Simulation summary

Compound & Symmetry & System & Theory & Remark & Result \\
\hline
amorphous Si4O5N2 & - & one triplet O2 molecule, at one cell's lowest site, centred 2.67 Å from the nearest atom of the undisturbed glass, closest contact O to O 2.77 Å, at rest & r²SCAN+rVV10 & a learned potential made the glass; the search can miss sites where the gas takes an electron or reacts & net charge of the molecule from Bader analysis -0.03 e; molecular spin moment ratio μ$_{mol}$/μ$_{free}$ 0.99; bond distance within the molecule 1.223 Å; maximum displacement d$_{max}$ of any glass atom 0.08 Å; strain energy of the glass network 0.02 eV \\
a-InGaZnO$_4$ at a low density of 4.75 g/cm³ & - & O atom (bonded to 3 Ga; to 2 Ga and 1 Zn without the defect; 3.89 Å from the defect) at interstitial H (charge +1; as a hydroxyl; nearest metals Zn at 2.4 Å, Zn at 2.4 Å, Ga at 2.7 Å, In at 2.9 Å and Zn at 3.4 Å) & DFT (r2SCAN) & not checked against measurements; a learned potential made the glass; without the cell's charged background, about 0.2 eV higher per unit of positive charge; with the core hole its sign may differ & ΔE$_B$(O 1s, initial state) with respect to the pristine-film O average 0.14 eV; O 1s binding energy shift in the initial-state approximation, relative to the same atom without the defect 0.28 eV \\
alpha-quartz SiO$_2$ & P3$_2$21, trigonal & vanadium incorporated on the Si sublattice, net spin 1 μB at charge 0 and 2 μB at charge -1 & DD-r²SCAN & such barriers missed their lab check, and real ones can be far lower & classical electron-capture energy barrier from the crossing of the configuration-coordinate curves, initial charge 0 1.85 eV; E$_b$ (Marcus), electron capture, q = 0 1.72 eV \\
cubic Ta & Im$\bar{3}$m, cubic & in shear on (110) along [1-11], other stresses relaxed & DFT (PBEsol) & the same calculation in r2SCAN missed its lab check & ideal shear strength (ISS) taken as the first peak in true stress 8.10 GPa \\
reaction HCHO* → CH2* + O* on Si-terminated ZrSi2(021) (axes c < a < b) & - & - & optB88-vdW//rev-vdW-DF2 & the same calculation in rev-vdW-DF2 missed its lab check & activation energy from the adsorbed reactant 0.63 eV; energy of the activated complex relative to the reactant in the gas phase -1.29 eV \\
the reaction SiF3* → SiF2* + F* on Si-terminated CoSi2(111) & - & - & r²SCAN+rVV10//rev-vdW-DF2 & not checked against measurements & reaction energy relative to isolated adsorbed species, without coadsorbate interactions 0.50 eV \\
non-crystalline In–Ga–Zn oxide with [In]:[Ga]:[Zn] = 5:1:3 & - & O atom (bonded to 3 In and 1 Zn; 3.26 Å from the defect) at an O vacancy (charge +2; the missing O was bonded to 1 In, 1 Ga and 2 Zn; nearest metals Zn at 2.0 Å, Zn at 2.3 Å, In at 2.6 Å, Ga at 2.9 Å and Ga at 3.2 Å) & DFT (r2SCAN) & such values missed their lab check; a learned potential made the glass; includes a lasting rearrangement of the glass & NQCC C_Q for ¹⁷O 2.35 MHz; quadrupole asymmetry parameter η 0.34 \\
Si(100)-(2×1), with one OH and one H on each dimer, and every OH on the same side of the row & - & surface Si atom (bonded to O and 2 Si, and to F of the adsorbate; 1.5 Å below the adsorbate-free surface's top heavy atom) beside reacted hexafluorobutadiene (split into C4F5 (on Si) and F (on Si)), coverage 0.85 per nm² & r²SCAN ΔSCF on r²SCAN+rVV10 geometries & its lab check passed, but had no case like this; other products may be lower & Si 2p3/2 core-electron binding energy (CEBE) from the adsorbate-free substrate's vacuum level on a scale anchored to one measured line 105.56 eV; XPS chemical shift of Si 2p3/2 from the substrate component 1.99 eV; Si 2p3/2 XPS shift due to initial-state effects, measured from the substrate's own peak 1.12 eV; core-hole screening contribution to the Si 2p3/2 BE shift relative to the substrate signal 0.87 eV \\